Calculated properties

Formula & Space group & Functional & Net magnetic moment [μB/atom] \\
\hline
KNiTc2O8 & No. 12 & r²SCAN+U & 0.08 \\
MoCrRuPt & No. 47 & r2SCAN & 0.41 \\
Ti3Au4In & No. 123 & r2SCAN & 0.44 \\
MnPd2Cu & No. 123 & r2SCAN & 1.14 \\
VMnFe4Si2 & No. 166 & r2SCAN & 0.50 \\
SrCa2GeN & No. 123 & r2SCAN & 0.00 \\
Ba8SrIn4N & No. 87 & r2SCAN & 0.00 \\
Ca3Mg & No. 63 & r2SCAN & 0.00 \\